Computed values

Crystal  Symmetry  Theory  Remark  Result
rhodium dihydride  Fm3̄m, no. 225  DFT (PBEsol)  -  net magnetic moment 0.0 μB per atom
orthorhombic barium cerate  Pnma, no. 62  DFT (r2SCAN)  without LO-TO splitting  highest zone-center phonon frequency 672 cm⁻¹
GeAs₂S  Pmmn, no. 59  r2SCAN+D4 with independent particles and HSE06's gap  -  spread of the onset of absorption between polarisations 1.04 eV
TaK₂O₄H  Cm, no. 8  a learned potential, harmonic, on a structure that the potential relaxed and DFT didn't  -  lowest optical phonon at Γ (negative if imaginary) by a learned potential 67 cm⁻¹; highest phonon at Γ without the LO shift by a learned potential 3885 cm⁻¹; lowest phonon among the waves that double the cell (negative if imaginary) by a learned potential -15 cm⁻¹; top of the phonon spectrum by a learned potential 3886 cm⁻¹
ZnCu₂Ti  Fm3̄m, no. 225  r2SCAN+rVV10  -  formation energy -0.2 eV per atom
pyrochlore Nb₂Hg₂O₇  -  a learned potential, harmonic, on a structure that the potential relaxed and DFT didn't  -  lowest optical phonon at Γ (negative if imaginary) by a learned potential -140 cm⁻¹; highest phonon at Γ without the LO shift by a learned potential 898 cm⁻¹; lowest phonon among the waves that double the cell (negative if imaginary) by a learned potential -111 cm⁻¹; most imaginary phonon (negative, or 0 if there is none) by a learned potential -140 cm⁻¹; top of the phonon spectrum by a learned potential 914 cm⁻¹
Ti₂HoNaO₆  P2₁/m, no. 11  a symmetry test for piezoelectricity  -  largest harvesting figure e31,f²/ε 0.0 GPa; hydrostatic piezoelectric coefficient 0.0 pC/N; largest piezoelectric shear coefficient 0.0 pC/N; largest coupling of a shear thickness vibration 0.0 %
NbCuBr₃Cl₃  R3, no. 146  r2SCAN with spin-orbit coupling  -  spin splitting at the valence edge in r2SCAN 2 meV; Rashba coefficient of the valence edge in r2SCAN 0.03 eV Å; spin splitting at the conduction edge in r2SCAN 9 meV; Rashba coefficient of the conduction edge in r2SCAN 0.05 eV Å; share of the conduction edge's spins on one axis in r2SCAN 81 %